Relaxed structures from a DFT study of the reaction HF* → F* + H* on Al-terminated γ-TiAl(110) precovered with 21.2 F per nm²

They can include metastable forms and reference structures, such as a clean host or a free molecule. Learned potentials proposed many of the starting structures, and made any amorphous part.

A slab (Al48F29Ti36), relaxed in rev-vdW-DF2 with the first 48 atoms held:
113
Lattice="12.1905 0 0 -4.0635 11.2331 0 0 0 25" pbc="T T F"
Al 0 1.404 6
Al 4.064 1.404 6
Al 8.127 1.404 6
Al 0 4.212 6
Al 4.064 4.212 6
Al 8.127 4.212 6
Al 0 7.021 6
Al 4.064 7.021 6
Al 8.127 7.021 6
Al 0 9.829 6
Al 4.064 9.829 6
Al 8.127 9.829 6
Ti 2.032 0 7.404
Ti 6.095 0 7.404
Ti 10.159 0 7.404
Ti 2.032 2.808 7.404
Ti 6.095 2.808 7.404
Ti 10.159 2.808 7.404
Ti -2.032 5.617 7.404
Ti 2.032 5.617 7.404
Ti 6.095 5.617 7.404
Ti -2.032 8.425 7.404
Ti 2.032 8.425 7.404
Ti 6.095 8.425 7.404
Al 0 1.404 8.808
Al 4.064 1.404 8.808
Al 8.127 1.404 8.808
Al 0 4.212 8.808
Al 4.064 4.212 8.808
Al 8.127 4.212 8.808
Al 0 7.021 8.808
Al 4.064 7.021 8.808
Al 8.127 7.021 8.808
Al 0 9.829 8.808
Al 4.064 9.829 8.808
Al 8.127 9.829 8.808
Ti 2.032 0 10.212
Ti 6.095 0 10.212
Ti 10.159 0 10.212
Ti 2.032 2.808 10.212
Ti 6.095 2.808 10.212
Ti 10.159 2.808 10.212
Ti -2.032 5.617 10.212
Ti 2.032 5.617 10.212
Ti 6.095 5.617 10.212
Ti -2.032 8.425 10.212
Ti 2.032 8.425 10.212
Ti 6.095 8.425 10.212
Al 4.066 1.396 11.546
Al 0.01 1.385 11.599
Al 0.033 4.175 11.595
Al 4.05 4.23 11.576
Al 0.053 7.001 11.585
Al 4.026 7.058 11.566
Al 0.024 9.814 11.606
Al 4.034 9.844 11.627
Al 8.132 1.446 11.66
Al 8.141 4.236 11.71
Al 8.128 7.036 11.656
Al 8.105 9.798 11.723
Ti 5.971 2.783 12.898
Ti 6.062 0.022 12.951
Ti 10.003 -0.001 13.032
Ti 2.158 2.838 12.975
Ti 10.24 2.814 12.994
Ti -1.859 5.644 13.021
Ti 2.117 5.618 13.024
Ti 5.898 5.707 12.966
Ti -1.838 8.378 12.988
Ti 2.019 8.391 12.988
Ti -1.904 11.22 12.954
Ti 5.89 8.476 13.137
F 0.499 0.332 14.34
Al 8.097 7.005 14.278
Al 7.985 4.317 14.378
F 2.766 1.326 14.475
F 6.145 4.239 14.586
F 0.53 5.346 14.575
F 5.236 6.955 14.602
F 10.481 1.386 14.685
F -1.287 7.084 14.682
F -2.197 9.666 14.664
Al 8.135 9.749 14.72
F 0.416 2.758 14.759
F 10.55 4.234 14.77
F 5.237 9.681 14.917
Al 7.327 1.339 15.021
Al 4.549 1.437 15.097
Al 3.435 6.924 15.228
Al 1.254 9.832 15.282
Al 3 4.129 15.38
Al 0.395 7.042 15.403
F 8.228 2.911 15.474
F 8.207 5.631 15.599
F 8.142 8.206 15.7
Al -0.19 1.267 15.814
Al -0.147 4.159 15.872
F 0.171 11.137 15.998
F 8.395 0.411 16.111
F 3.882 2.775 16.144
F 7.422 10.736 16.119
F 3.96 5.405 16.187
F 0.16 8.633 16.203
F 6.071 1.651 16.267
F 1.88 6.786 16.381
F 1.551 4.072 16.526
F 4.083 8.065 16.459
Al 4.354 9.848 16.491
F -0.462 5.733 16.647
F 2.537 9.96 16.612
F -0.876 2.767 16.749
F 1.152 1.164 16.808
F 5.205 9.953 17.903
